At the SCAN level, 2H-silicon carbide (remark: doubtful: it includes the strain energy of another functional's geometry) shows an energy difference ΔE with respect to the R3m phase of 5.07 meV/atom.